Computed values

monoclinic Ba$_2$Ca$_4$Si$_3$GeO$_{14}$ (Pm, No. 6) | r2SCAN | density ρ 3.578 g/cm³ | average nearest-neighbour interatomic distance 1.835 Å | lattice parameter a 7.518 Å | unit-cell parameter b 7.302 Å | lattice constant c 7.705 Å | angle between the a and c axes of the conventional cell 116.5 °
triclinic C$_{51}$H$_{33}$Cl$_3$O$_4$S$_4$ (P1, No. 1), at 2 GPa | r2SCAN+D3(BJ) (remark: doubtful: the cell isn't fully relaxed) | hole effective mass (harmonic mean over directions) 3.824 m₀
AgSn2Se3 (C2/c) | WC | N(E) within ~0.4 eV of E$_F$ 0.373 states/eV per atom
monoclinic Rb$_2$Na$_2$Li$_2$SbP (Pm, No. 6) | PBEsol | volume per atom 31.3 A^3/atom
Hf2ZrCrN4 (Pmmm) | r2SCAN | density ρ 10.31 g/cm³ | average nearest-neighbour interatomic distance 2.201 Å | lattice parameter a 3.157 Å | unit-cell parameter b 4.506 Å | lattice constant c 6.298 Å | mean distance between the chromium site and the 6 closest atoms 2.186 Å
PbSn2S3 (P-3m1), -2.25% uniaxial strain along [1-100] | HSE06 | computed band-gap energy 0.00 eV
CoPd4Zn (P4/mmm) | r2SCAN (remark: doubtful: the cell isn't fully relaxed) | net magnetic moment μ 0.48 μ_B/atom
tetragonal Mn$_4$Co$_3$Pd (P4/mmm, No. 123) | HSE06 | N(E) within ~0.2 eV of E$_F$ 0.547 states/eV per atom | spin polarization near the Fermi level -61.80 % | largest on-site spin moment 3.880 μ_B
tetragonal HgZr$_2$Mo (P4/mmm, No. 123) | PBEsol | enthalpy of formation -0.22 eV atom⁻¹
In2SnS5 (P1) | r2SCAN | hole effective mass (harmonic mean over directions) 0.902 m₀
Pt2Al3 (P-3m1), +2.4% uniaxial strain along [0001] | r2SCAN | lattice parameter a 4.181 Å | lattice constant c 5.319 Å | density ρ 9.717 g/cm³ | average nearest-neighbour interatomic distance 2.545 Å | d$_{min}$(Al–first shell) 2.538 Å | largest Al–ligand distance in the first coordination shell 3.060 Å; vs observed: unstrained Pt2Al3 (Ni2Al3 type, P-3m1): a = 4.208, c = 5.172 Å; unstrained Pt2Al3 (phase not stated): density = 9.862 g/cm³ (phase stable below 1794 K, X-ray)
trigonal LiNa$_2$F$_6$ (P321, No. 150) | SevenNet-0 (machine-learned potential) | enthalpy of formation -1.67 eV atom⁻¹
monoclinic Mn$_2$PdNi$_6$ (C2/m, No. 12) | SevenNet-0 (machine-learned potential) (remark: without LO-TO splitting) | highest-frequency Γ mode without LO–TO splitting 256 cm-1
tetragonal Ca$_2$LuAu$_7$P$_3$ (I-4m2, No. 119) | MACE-MPA-0 (machine-learned potential) (remark: without LO-TO splitting) | highest-frequency Γ mode without LO–TO splitting 281 cm-1
rhombohedral RbAuF$_6$ (R-3, No. 148), (0001) plane strained biaxially by +1% | HSE06 | computed minimum vertical band gap 4.573 eV
C2Cl4N3P (Cmcm) | rVV10 (remark: doubtful) | CBM effective mass 3.61 m₀